Computed values

r2SCAN predicts that Ba2Gd2Co6B6Br [I4/mmm] has a shear modulus of 67 GPa and a Young's modulus of 166 GPa. r2SCAN gives Ba4Th3O10 [Pbca] a shear modulus of 43 GPa and a Young's modulus of 114 GPa. r2SCAN predicts that Ti2TaNbC4 [R-3m] has a shear modulus of 217 GPa and a Young's modulus of 523 GPa. r2SCAN+U gives AlWO4 [P21/c] a shear modulus of 133 GPa and a Young's modulus of 338 GPa. r2SCAN gives LiWIn26P26 [Cm] a shear modulus of 29 GPa and a Young's modulus of 76 GPa. r2SCAN+U predicts that Ca6FeCr5O24 [I-4m2] has a shear modulus of 31 GPa and a Young's modulus of 81 GPa. r2SCAN gives Mg5RhPd5Pb [P4/mmm] a shear modulus of 31 GPa and a Young's modulus of 86 GPa. r2SCAN gives CsRuIrSi2 [I-4m2] a shear modulus of 30 GPa and a Young's modulus of 74 GPa. r2SCAN+U+rVV10 gives tungsten(VI) oxide (WO3) [P21/c] a shear modulus of 59 GPa and a Young's modulus of 128 GPa. r2SCAN+rVV10 predicts that Ga2P2HCl [Pmn21] has a shear modulus of 15 GPa and a Young's modulus of 40 GPa. r2SCAN gives SCBO (SrCu2(BO3)2) [I-42m] a shear modulus of 32 GPa and a Young's modulus of 84 GPa. r2SCAN+rVV10 gives KPt3Ga4 [P4/mmm] a shear modulus of 24 GPa and a Young's modulus of 66 GPa. r2SCAN+rVV10 predicts that Be4AsPI2 [I-42m] has a shear modulus of 40 GPa and a Young's modulus of 97 GPa. r2SCAN+rVV10 gives Li10PbHg5Sn4Te20 [I222] a shear modulus of 11 GPa and a Young's modulus of 28 GPa. r2SCAN gives CuAl2PN4 [I-4] a shear modulus of 125 GPa and a Young's modulus of 315 GPa. r2SCAN predicts that Gd4Cr4SiO20 [I41/a] has a shear modulus of 44 GPa and a Young's modulus of 116 GPa. r2SCAN predicts that Y2Co14B [P42/mnm] has a shear modulus of 66 GPa and a Young's modulus of 172 GPa. r2SCAN gives Ag8Al [I4/mmm] a shear modulus of 30 GPa and a Young's modulus of 83 GPa. r2SCAN gives GdMg11Si12O35N [Pm] a shear modulus of 124 GPa and a Young's modulus of 314 GPa. r2SCAN+rVV10 gives ScNbGe2 [Pmn21] a shear modulus of 79 GPa and a Young's modulus of 198 GPa. r2SCAN+rVV10 gives CsRb3MgBr6 [R-3c] a shear modulus of 8 GPa and a Young's modulus of 21 GPa. r2SCAN gives beryllium nitride (Be3N2) [P63/mmc] a shear modulus of 189 GPa and a Young's modulus of 443 GPa. r2SCAN gives Hg2SiSe4 [I-4] a shear modulus of 18 GPa and a Young's modulus of 46 GPa. r2SCAN+rVV10 gives AgCdBeAlS4 [Pc] a shear modulus of 27 GPa and a Young's modulus of 73 GPa. r2SCAN+rVV10 predicts that Tl2Sc7N6 [P63/mmc] has a shear modulus of 97 GPa and a Young's modulus of 241 GPa. r2SCAN+rVV10 gives Ba2MgCl6 [P-3] a shear modulus of 17 GPa and a Young's modulus of 44 GPa. r2SCAN predicts that Sc2GeTe [Cmcm] has a shear modulus of 40 GPa and a Young's modulus of 98 GPa. r2SCAN gives CaZrSb2 [P-3m1] a shear modulus of 34 GPa and a Young's modulus of 85 GPa. r2SCAN gives AgAu2Al6 [P-3m1] a shear modulus of 38 GPa and a Young's modulus of 103 GPa. r2SCAN predicts that Mn2Co5Ir13 [P3m1] has a shear modulus of 144 GPa and a Young's modulus of 368 GPa. r2SCAN predicts that L12 LaPd3 has a shear modulus of 46.9 GPa and a Young's modulus of 124 GPa. r2SCAN predicts that BaPtAl [P-6m2] has a shear modulus of 8 GPa and a Young's modulus of 24 GPa.